Simulation summary

Crystal; System; Theory; Remark; Result
CsCl-type LuMg; r2SCAN structure; r2SCAN+SOC + Boltzmann transport with a constant relaxation time; "the same calculation in r2SCAN missed its lab check on Hall coefficients for a constant mean free path; the mean Hall coefficient's sign depends on the scattering that is assumed"; ordinary RH (295 K, B → 0) -0.544 ×10⁻¹⁰ m³/C
monolayer GeSe in the SnS structure; at +4% strain along the zigzag axis with the other axis held, relaxed from a polar start; PBEsol with spin-orbit coupling; "not checked against measurements; another form is lower than the polar one"; calculated band gap 0.99 eV
otherwise H-covered Si(110); band of the Si-H stretch of SiH bonded to three Si (3 modes per cell) at the reacting site before the step SiHCl3(g) → SiCl3* + H* (at two bonded surface atoms (bare Si and bare Si)), 1.3 nm² cell; DFT-PBEsol; -; average length of the stretching bonds 1.510 angstrom
the gas-phase reaction VO(NEtMe)3 → VO(NEtMe)2 + NEtMe; -; ωB97M-V//PBE0-D3(BJ); "not checked against measurements; unsure, as CCSD(T) disagrees"; "DH_298 (bond dissociation enthalpy) 263.9 kJ mol⁻¹; Gibbs free energy of reaction at 298 K and 1 bar 199 kJ mol⁻¹; Gibbs free energy of reaction at 500 K and 1 bar 154 kJ mol⁻¹; Gibbs free energy of reaction at 700 K and 1 bar 109 kJ mol⁻¹"
the reaction Mo(CH2CHCH2)Cp(CO)2* → Mo(CH2CHCH2)Cp(CO)* + CO* on Mo(110) precovered with 4.6 H per nm²; 1.75 nm² cell; rev-vdW-DF2; "this method missed its lab check on clean surfaces' barriers; a bond is so stretched that an adsorbate may be little more than its pieces; an adsorbed state may be short-lived"; activation energy from the adsorbed reactant 0.35 eV
wurtzite AlN with Hf on 18.8% of the cation sites and compensating vacancies on 6.25% of the cation sites; stress-free, one quasi-random Al36Hf9N48 cell; DFT-HSE06; not checked against measurements; "unit-cell edge length a 3.223 angstrom; lattice constant c 4.942 angstrom"
fifth transition state in the aqueous cleavage of the Si-N bond of Si(NH2)F2-NH2 (a cluster model of silicon nitride) by F⁻; "3 further explicit waters, etchant at 1 mol/L, associative path; at this point: H transfer"; B3LYP-D4/C-PCM; -; "Si–N_LG distance (LG: leaving group) 1.983 angstrom; unsigned wavenumber of the imaginary mode 950 1/cm"
Si-N cleavage reaction in the SiN_x wet etch by aqueous H3PO4 (model cluster Si(NH2)3-N(SiH3)2); 3 further explicit waters, etchant at 1 mol/L, associative path; r2SCAN-D4/SMD//B3LYP-D4; "this method missed its lab check; the change with temperature is unreliable; probably overstates the barrier, as another protonated group would leave first; ωB97M-V's Si-N barriers are far below those from measured etch rates"; "per-bond log10 TST rate (rate in s⁻¹) for 1 M etchant at T = 80 °C 3.8; per-bond log10 TST rate (rate in s⁻¹) for 1 M etchant at T = 160 °C 5.3"